At the HSE06 with spin–orbit coupling level, the B_Si impurity at film site 3 in wide sample 8 of the Si/a-Ti$_{0.50}$Si$_{0.50}$ interface (local coordination 6 Ti + 1 Si) shows a segregation energy from the bulk of -0.42 eV and a shift of the electron barrier of 0.057 eV. According to BEEF-vdW (VASP, free layers: 3, k points: 12, layers: 6), oxygen on +3%-strained Re_ML/Pt(111) has a O adsorption energy at 1/4 ML of -3.74 eV and a O adsorption energy from 1/4 to 1/2 ML of -3.45 eV. At the r²SCAN (our DFT code, free layers: 2, k points: 12, layers: 4) level, the monolayer Pd/Ir(111) surface with adsorbed oxygen shows a O adsorption energy at 1/4 ML of -1.18 eV. According to r²SCAN (VASP, on a learned potential's structure, cutoff ev: 450, mesh ang: 45, semicore: True), a Σ3(111) grain boundary in Mo with its tight atom taken out has a segregation energy per defect of -3.15 eV and a boundary energy of 2.00 J/m². According to HSE06, the Si⁰–Si²⁺–O diffusion pathway for boron in the +1 charge state at the interface between (001) silicon and SiO$_{2}$ (model A, entry 12: Si–Si = 2.33 Å, Si–O–Si = 138°) has an energy change in the hop of -0.500 eV. According to HSE06 with spin–orbit coupling, P for Ge in plane 5 (site 3, with 3 Ge and 1 Si as neighbours) at a contact of amorphous Ti0.50(Si,Ge)0.50 on Si0.5Ge0.5, sample 9 has a segregation energy from the bulk of -0.34 eV and a shift of the electron barrier of -0.960 eV. According to HSE06 (VASP, on relaxed structures, arrangements: 3, test path: True), Ge transfer between bridging O atoms on the same Si⁴⁺ (Si–O–Si angles 137° and 138°) around site 79 in a-SiO$_{2}$ model A has a migration barrier of 1.35 eV. At the r2SCAN level, a Σ19(116) grain boundary in molybdenum with interstitial carbon at site 3 and with sulfur and oxygen replacing the host atoms at the spacious and compressed sites respectively shows a segregation energy per defect of -1.55 eV, a boundary energy of -0.29 J/m², an excess volume of 1.23 Å and a specific resistance of 1.298 fΩ m². According to HSE06 (our DFT code, free layers: 2, k points: 12, layers: 4), atomic oxygen on a +6.5% strained Ag(111) surface has a O adsorption energy at 1/4 ML of -0.23 eV and a change in work function at 1/4 ML of 1.18 eV. At the the mean of r²SCAN and BEEF-vdW level, oxygen on +1%-strained Pt_ML/Pd(111) shows a O adsorption energy at 1/4 ML of -1.23 eV, a change in work function at 1/4 ML of 0.13 eV and an energy of swapping the top two layers under oxygen of -0.10 eV/atom. At the the mean of r²SCAN and BEEF-vdW level, atomic oxygen on a +3% strained Pd(111) surface shows a O adsorption energy at 1/4 ML of -1.51 eV, a O adsorption energy from 1/4 to 1/2 ML of -0.86 eV, a O adsorption energy from 1/2 to 1 ML of 0.26 eV, a change in work function at 1/4 ML of 0.57 eV, a upright O vibration at 1/4 ML of 406 cm⁻¹ and an energy of swapping the top two layers under oxygen of 0.00 eV/atom. According to r²SCAN (our DFT code, grain ang: 13, mesh ang: 32, relaxed ang: 9), the Co Σ27(115) GB with O segregated to interstitial position 1 has a segregation energy per defect of -0.99 eV and a boundary energy of 0.23 J/m².